First-principles data

Crystal & Space group & Case & Method & Remark & Result \\
\hline
gas-phase reaction HCl + cyclo[OSiH2OSiH2] → HOSiH2OSiH2Cl & - & second reactant: a molecular model of a siloxane ring of two Si; surface modeled: silica & ωB97M-V//ωB97X-D3(BJ) & not checked against measurements; part of the path wasn't followed, so the barrier may be higher & activation enthalpy at 298 K (from separated reactants, singlet path) 36.1 kJ/mol \\
strontium substituting for zinc at the 180-degree domain wall on (21-30) in wurtzite ZnO & - & an IDB* with a kink every 2½ cells, whose step moves those kinks, charge 0, one defect per 89 Å² of wall & HSE06 on r2SCAN+rVV10 geometries & not checked against measurements & binding energy to the wall (positive if they attract) 0.090 eV; size of its energy difference between the two domains 0.001 eV \\
the reaction Ni(EtCp)* + H* → Ni* + EtCpH* on Ni(111) & - & EtCpH: 1-ethylcyclopentadiene & harmonic transition-state theory on optB88-vdW//rev-vdW-DF2 & the same calculation in rev-vdW-DF2 missed its lab check on barriers; only an estimate, as no saddle converged & log10 of the forward rate constant in s⁻¹ (200 °C, per site at unit coverages) -2.0; log10 of the forward rate constant in s⁻¹ (300 °C, per site at unit coverages) 0.6; log10 of the forward rate constant in s⁻¹ (400 °C, per site at unit coverages) 2.5; log10 of the backward rate constant in s⁻¹ (300 °C, per site at unit coverages) 9.6 \\
amorphous Ga-Zn-O with Ga:Zn = 5:1 & - & Ga atom (with a share of the trapped electrons; neighbours O at 1.84, 1.95 and 1.95 Å; nearest metal Ga at 2.41 Å; 2.42 Å from the defect) at interstitial H (charge -1; as a hydroxyl; nearest metals Ga at 2.3 Å, Ga at 2.4 Å, Ga at 2.4 Å, Ga at 2.9 Å and Ga at 3.0 Å) & HSE06 on r2SCAN geometries & such values missed their lab check; a learned potential made the glass; metals trap two of the electrons, and in HSE06 such forms are almost never as stable as charge +1 & quadrupole coupling C_Q of ⁷¹Ga -25.4 MHz; field-gradient asymmetry η 0.85 \\
Si & - & C_{Si}-Zn_{Si}, charge -2, atom: Si with 3 Si at 2.34 to 2.36 Å and 1 Zn at 2.41 Å, 2.4 Å from the defect & r2SCAN ΔSCF & such values missed their lab check; one k-point can split like atoms by about 0.3 eV; the frozen core may make Si's shifts 10 to 20% too large & core-level Si 2p binding-energy shift (relative to the perfect crystal) -1.24 eV; initial-state part of the Si 2p shift (relative to the perfect crystal) -1.20 eV; final-state (screening) part of the Si 2p shift (relative to the perfect crystal) -0.04 eV \\
solid GaF₃ & R-3c & etch reaction GaF3(s) + C2H6(g) → GaF2(C2H5)(g) + HF(g) & rev-vdW-DF2//r2SCAN+rVV10 & only r2SCAN+rVV10 has a lab check's verdict & overall reaction energy per atom removed 2.71 eV \\
gas-phase reaction YBr → Y + Br & - & - & a collision-limit estimate on r2SCAN-D4//PBE0-D3(BJ) & not checked against measurements & log10 of an upper bound on the high-pressure rate constant in s⁻¹ (200 °C) -33.9; log10 of an upper bound on the high-pressure rate constant in s⁻¹ (300 °C) -25.4; log10 of an upper bound on the high-pressure rate constant in s⁻¹ (400 °C) -19.4 \\
methyl-terminated amorphous SiO₂ with residual OH (2.8 Si-CH₃ and 1.4 OH per nm²), a model of SiOCH & - & reaction O-[C4H12NSi]* + RuCp2 → O-Ru(C5H5)* + [C4H12NSi]C5H5 (RuCp2 = bis(cyclopentadienyl)ruthenium) at a full inhibitor layer of bis(dimethylamino)dimethylsilane (bound by SiMe2(NMe2)2 + H* → SiC4H12N* + C2H7N; 0.7 per nm²), 1.45 nm² cell & r2SCAN+rVV10 & one patch of a glass that a learned potential made; the slab may have a lower form & reacting Si-C distance at the transition state 1.98 Å; reacting Ru-O distance at the transition state 2.69 Å; reacting Si-O distance at the transition state 2.23 Å; reacting Ru-C distance at the transition state (shortest of 5) 2.17 Å; reacting Ru-C distance at the transition state (longest of 5) 2.52 Å \\
β-Si₃N₄ & - & Sb_{Si} defect, in its lowest form at each charge & r²SCAN & not checked against measurements & relaxation volume (charge +1, Fermi level at the valence band top) 9.9 Å³; relaxation volume (charge +1, Fermi level at the conduction band bottom) 12.2 Å³; slope of the formation energy with tensile biaxial strain in the (001) plane (charge +1, Fermi level at the valence band top) -243 meV/%; slope of the formation energy with tensile strain under uniaxial stress along [100] (charge +1, Fermi level at the valence band top, minimum over orientations) -84 meV/%; slope of the formation energy with tensile strain under uniaxial stress along [100] (charge +1, Fermi level at the valence band top, maximum over orientations) -62 meV/% \\
Cr_Te in free-standing monolayer 2H-MoTe₂ & - & - & rev-vdW-DF2 & such values missed their lab check & transition level above valence band (+1/0) -0.01 eV; transition level below conduction band (+1/0) 1.11 eV; transition level relative to the vacuum level (+1/0) -5.09 eV; transition level above valence band (0/-1) 0.68 eV; transition level below conduction band (0/-1) 0.43 eV; transition level relative to the vacuum level (0/-1) -4.40 eV \\
oxygen vacancy in TiN(001)/a-SiO₂/TiN(001) stack (+1.7 O/nm²) & - & 5.8 Å from the electrode's outer plane at interface 1, in the amorphous SiO2, at a site bonded to 2 Si, 8.6×10¹³ per cm² & LAK & one site in one model & charge state at the electrode's Fermi level 0.00 e; number of Bader electrons that the electrode gains from the defect 0.01 \\
Ge–Ge bond-breaking reaction between HF₂⁻ and Ge(SiH₃)₂(OH)-GeH₃, a cluster model for SiGe, in water & - & 3 further explicit waters, etchant at 1 mol/L, direct path with no adduct & LC-ωPBE-D3(BJ)/SMD//B3LYP-D4 & this method missed its lab check; the change with temperature is unreliable; ωB97M-V's barriers for Ge and SiGe are far above those from measured etch rates & log10 of the Eyring rate per bond in s⁻¹ (80 °C, 1 mol/L of etchant) -11.8 \\
CoCl2(10-14) & - & reaction CoH2* → Co vacancy + CoH2(g) at a top Co atom (originally bonded to 5 Cl), 1.49 nm² cell & r2SCAN+rVV10 & not checked against measurements; a state may be metastable; includes a rearrangement of the surface & desorption energy of the etch product 2.90 eV \\
transition state of the gas-phase protolysis MoH2Cp2 + N2H4 → MoH(NH2NH)Cp2 + H2 & - & singlet path, step 1 of 2 & ωB97X-D3(BJ) & - & Mo-H distance (bond that the reaction breaks) 2.54 Å; Mo-H Mayer bond order (bond that the reaction breaks) 0.70; H-N distance (bond that the reaction breaks) 1.07 Å; H-N Mayer bond order (bond that the reaction breaks) 0.82; Mo-N distance (bond that the reaction forms) 2.23 Å; Mo-N Mayer bond order (bond that the reaction forms) 0.55 \\
heavily magnesium-doped ZnO (P63mc, 6.25% of the zinc replaced, 2.6×10²¹ dopant atoms/cm³) & - & periodic array of neutral dopants, at the undoped r2SCAN lattice, no spin-orbit coupling & r²SCAN & not checked against measurements & dopant scattering potential for electrons (rms matrix element times cell volume, between states 0.60 Å⁻¹ apart and 1.05 eV from the band edge) 24 eV Å³ \\
polar orthorhombic Hf₀.₂₅Zr₀.₇₅O₂ (S.G. 29, Pca21), 4.69% O site vacancies, uncompensated & - & stress-free, one quasi-random Zr24Hf8O61 cell, uniform polarization reversal through the tetragonal structure & r2SCAN+rVV10 & - & volume per cation site (at the transition state) 33.62 Å³; theoretical band gap (at the transition state) 1.31 eV \\
CHC adsorbed on Si-terminated MnP-type RhSi(011) (axes b < a < c) & - & - & optB88-vdW//rev-vdW-DF2 & the same calculation in rev-vdW-DF2 missed its lab check & formation energy (against CH4(g) and H2(g)) 3.35 eV \\
gaseous NbF3 & - & name: niobium trifluoride & CCSD(T)//ωB97X-D3(BJ) & not checked against measurements; a ground state's spin is unsure & vertical ionization energy 8.71 eV; adiabatic ionization energy 8.32 eV; vertical electron affinity 1.08 eV; adiabatic electron affinity 1.14 eV; anion vertical detachment energy 1.21 eV \\
amorphous Ga-Zn-O with Ga:Zn = 1:5 & - & O atom (neighbours Zn at 1.95 Å (which has 4 O), Zn at 2.00 Å (4 O), Zn at 2.02 Å (4 O), Zn at 2.11 Å (3 O); 2.23 Å from the defect) at an O vacancy (charge +1; the missing O was bonded to 4 Zn; nearest metals Zn at 1.8 Å, Zn at 2.1 Å, Zn at 2.3 Å, Zn at 2.5 Å and Zn at 3.4 Å) & LAK on r2SCAN geometries & not checked against measurements; a learned potential made the glass; this form is never the stable one in HSE06 & isotropic ¹⁷O hyperfine coupling -65.7 MHz; principal ¹⁷O hyperfine value (smallest in size) -58.3 MHz; principal ¹⁷O hyperfine value (middle in size) -58.7 MHz; principal ¹⁷O hyperfine value (largest in size) -80.2 MHz \\
thermal AB-cycle ALD of CoSi (A = Co₂(CO)₈, B = SiH₃N(CH₃)₂) on Co/Si-terminated CoSi(100) & - & doses: 10 Pa for 2 s then 100 Pa for 10 s, with 5 s purges & a mean-field microkinetic model on optB88-vdW//rev-vdW-DF2 (worse than guessing on published processes) & this model missed its lab check; growth from the precursor alone may be false; the model has no sink for the precursor's carbon, so any that stays limits growth; saturation is unsure, as dense layers rebuild the surface; no growth of CoSi, with solid C favoured; that may be false, as this functional puts deposition too far uphill; a gap in growth may be false, as a full layer can jam in the model & net Co growth per cycle (200 °C) 0.018 atoms/nm²; net Si growth per cycle (200 °C) 0.035 atoms/nm² \\
amorphous mixed oxide of indium, gallium and zinc in the atomic proportions 2:2:1 & - & O atom (bonded to 2 In and 2 Zn at 1.93 to 2.31 Å), defect-free, quenched sample 1 & HSE06 on r2SCAN geometries & such values missed their lab check; a learned potential made the glass & quadrupole coupling C_Q of ¹⁷O 3.19 MHz \\
cleavage of the Si–O bond by aqueous F⁻ in the SiF₃-OSi(OH)₃ cluster model of SiO₂ & - & 3 further explicit waters, etchant at 1 mol/L, associative path & DLPNO-CCSD(T)/CBS//B3LYP-D4 plus ωB97M-V/SMD solvation & this method missed its lab check & Gibbs energy of the reactant complex relative to the separated reactants (25 °C) 21.3 kJ/mol; Gibbs energy of the first intermediate relative to the separated reactants (adduct, 25 °C) -36.7 kJ/mol; Gibbs energy of the second transition state relative to the separated reactants (Si-O forms, 25 °C) -6.9 kJ/mol; Gibbs energy of the second intermediate relative to the separated reactants (adduct, 25 °C) -21.7 kJ/mol; Gibbs energy of the third transition state relative to the separated reactants (3 H transfers, 25 °C) 20.3 kJ/mol; Gibbs energy of the third intermediate relative to the separated reactants (adduct, 25 °C) -1.7 kJ/mol \\
α-Ga₂O₃ & - & Ti_{Ga} defect, charge +1, no free-carrier scattering, 1e20 defects/cm³, averaged over directions & PBEsol (partly with r2SCAN force constants) + T-matrix and Boltzmann transport & the same calculation in r2SCAN missed its lab check on dopants that give free carriers; the defect's scattering is probably a little low & lattice thermal conductivity at 300 K (free paths limited by boundaries to 20 nm) 5.54 W/(m K); lattice thermal conductivity at 300 K (free paths limited by boundaries to 100 nm) 8.51 W/(m K); lattice thermal conductivity at 300 K (free paths limited by boundaries to 1000 nm) 12.5 W/(m K) \\
polar Pca2_1 Hf₀.₅Zr₀.₅O₂(111) slab between the (0001) faces of two ruthenium electrodes shorted together & - & 6 cation planes thick, ordered alloy, hcp Ru strained to fit the film, abrupt single-domain model, polarization counted from cubic fluorite, polarized from bottom to top, with one O vacancy just above cation plane 1 from the bottom (by its place in the cubic fluorite), on a site that is fourfold in the bulk, one per 45 Å², neutral cell & LDA on r2SCAN+rVV10 geometries & not checked against measurements & vacancy formation energy (relative to O2 at 0 K, uncorrected) 5.00 eV \\